DFT results

Al3Se2 [R-3m, No. 166] by PBEsol => formation energy from the elements -0.31 eV atom⁻¹
AlGaN2 [P-3m1] by MACE-MPA-0 (machine-learned potential) => formation energy from the elements -0.63 eV atom⁻¹
ReV2S6 [Cm, No. 8] by rVV10 => formation energy from the elements -0.93 eV atom⁻¹
MnTaVGe [F-43m, No. 216] by SCAN (remark: doubtful: a missing or small moment may come from starting with too little spin, or none) => formation energy from the elements 0.10 eV atom⁻¹
CuPdCoFe3 [P3m1, No. 156] by HSE06 (remark: doubtful: it includes the strain energy of another functional's geometry) => formation energy from the elements -0.05 eV atom⁻¹
InAlTi6N2 [P4/mmm, No. 123] by WC (remark: doubtful: it includes the strain energy of another functional's geometry) => formation energy from the elements -1.12 eV atom⁻¹
Ir2Co5Ni3 [P3m1] by BEEF-vdW (remark: doubtful: it includes the strain energy of another functional's geometry) => formation energy from the elements 0.06 eV atom⁻¹
Zr3TaC2 [C2/m] by r²SCAN+rVV10 (remark: doubtful: it includes the strain energy of another functional's geometry) => formation energy from the elements -0.71 eV atom⁻¹